Task: estimate the LAK on r²SCAN geometries result for an O atom (bonded to 1 In, 1 Ga and 2 Zn at 1.87 to 2.16 Å) in a-InGaZnO4 cooled at a rate of 270 × 10¹² K/s (defect-free, quenched sample 1) (remark: such values missed their lab check; a learned potential made the glass; the sign means little, as η is near 1).
Answer: quadrupole coupling C_Q of ¹⁷O 3.19 MHz